Simulation summary

Crystal & Symmetry & System & Functional & Remark & Result \\
\hline
ZnSiO3 & Pm-3m & - & HSE & - & computed smallest direct gap 2.369 eV \\
Rb2Cd2F4BrCl & #107 & at 0.5 GPa & PBE0 & - & computed smallest direct gap 5.414 eV \\
SbN2S2 & #12 & - & r²SCAN+D3(BJ) & - & N(E) within ~0.4 eV of E_F 0.348 states/eV per atom; max. Γ phonon freq. (computed cell) 2407 1/cm \\
Lu2Mg & #194 & - & DFT-LDA & - & N(E) within ~0.2 eV of E_F 1.235 states/eV per atom \\
ZnThBr6 & #12 & - & optB86b-vdW & doubtful: it includes the strain energy of another functional's geometry & ΔE_f -1.62 eV/atom \\
Mg2PtAg & #123 & - & r²SCAN-L & - & ΔE_f -0.53 eV/atom \\
Be3Cu5S6Se2 & #156 & - & MACE-MPA-0 (machine-learned potential) & - & ΔE_f -0.45 eV/atom \\
iron cyanamide & #166 & on the lattice of MnCN2 & r²SCAN+rVV10 & - & maximum atom-resolved spin moment 3.558 μB \\
TaPd2Al & #123 & -1% biaxial strain in the (001) plane & DFT-LDA & - & average volume per atom 14.4 Å³ per atom \\
ZnAl2SnO6 & #146 & - & GW (G0W0 from HSE06) & - & computed bandgap 5.53 eV \\
Ta2AlW6Ti3 & #44 & - & MACE-MPA-0 (machine-learned potential) & - & Hill shear modulus 80.94 GPa; Young's modulus E in the Hill approximation 215.0 GPa; max. Γ phonon freq. (computed cell) 298.5 1/cm; mixing energy relative to TaW2Ti and AlW2Ti in the Imm2 structure 13.74 meV per atom; VRH Poisson's ratio 0.328; speed of sound (longitudinal, polycrystalline) 4.781 km/s \\
SrCaAu2As2 & #44 & - & PBEsol0 & - & average volume per atom 22.9 Å³ per atom \\